Computed values

Ti3GeN2 in P63/mmc, no. 194
functional: r2SCAN meta-GGA
field gradient Vzz (Ge): -20.3 ×10²¹ V/m²
field gradient's asymmetry (Ge): 0.00
quadrupole coupling size (Ge): 96.0 MHz
highest NQR line (Ge): 16.0 MHz
field gradient Vzz (N): -0.11 ×10²¹ V/m²
field gradient's asymmetry (N): 0.00